Calculated properties

Formula & Symmetry & Case & Theory & Result \\
\hline
Ru$_2$Co$_3$NiAl$_6$ & Pmmm, #47 & - & HISS & D(E) averaged from about 0.4 eV below to about 0.4 eV above E$_F$ 0.178 states/eV per atom \\
LaInZnTe3 & Cmcm & Bi substituting for Zn, 1 in 6 & WC & theoretical ε(lowest unoccupied) − ε(highest occupied) 0.000 eV \\